Within PET-OMat-S (machine-learned potential), Na₂PdC₂ (P3̄m1, trigonal) (-2% biaxial strain in the (0001) plane) is found to have an E_strain of 3.444 meV per atom and an average in-plane stress (tensile positive) of -1.512 GPa.
Within EAM (force field), hexagonal close-packed elemental ruthenium (-1.2% biaxial strain in the (11-20) plane) is found to have an E_strain of 9.208 meV per atom and an average in-plane stress (tensile positive) of -9.439 GPa.
Within r²SCAN, SrCu₄As₂ (R3̄m, rhombohedral) (-3% biaxial strain in the (0001) plane) (remark: doubtful) is found to have an E_strain of 21.78 meV per atom.
Within DFT-LDA, ordered Ga₀.₅Al₀.₅N (R3̄m, rhombohedral) (+1% biaxial strain in the (0001) plane) is found to have an E_strain of 3.335 meV per atom and an average in-plane stress (tensile positive) of 6.676 GPa.
Within GGA-PBEsol, ordered CuGa₀.₅In₀.₅Se₂ (I4̄, tetragonal) (+1.2% biaxial strain in the (001) plane) is found to have an E_strain of 1.412 meV per atom and an average in-plane stress (tensile positive) of 0.832 GPa.
Within SCAN, wurtzite zinc(II) sulfide (P6₃mc, hexagonal) (-1.5% biaxial strain in the (0001) plane) is found to have an E_strain of 5.338 meV per atom and an average in-plane stress (tensile positive) of -2.631 GPa.
PtNi3GeSi3 (Pm) (-3% uniaxial strain along [100]) was studied in SevenNet-l3i5 (machine-learned potential), where its E_strain equals 4.110 meV per atom and its σ (uniaxial, tension positive) equals -3.433 GPa.
Within MACE-MPA-0 (machine-learned potential), ordered Hf₀.₅Zr₀.₅O₂ (Pmmn, orthorhombic) (-1.6% biaxial strain in the (001) plane) is found to have an E_strain of 10.14 meV per atom and an average in-plane stress (tensile positive) of -8.998 GPa.